Simulation summary

pristine (-111) facet of m-HfO2, Sn atom (bonded to 4 N, and to 2 O of the surface) of intact adsorbed Sn(NMe2)4, adsorbate coverage of 0.76 per nm² by r²SCAN ΔSCF on r²SCAN+rVV10 geometries (remark: not checked against measurements) => core-level Sn 3d5/2 binding-energy shift (relative to Sn bonded to 4 N in gaseous Sn(NMe2)4) -0.39 eV, initial-state part of the Sn 3d5/2 shift (relative to Sn bonded to 4 N in gaseous Sn(NMe2)4) 0.63 eV, final-state (screening) part of the Sn 3d5/2 shift (relative to Sn bonded to 4 N in gaseous Sn(NMe2)4) -1.02 eV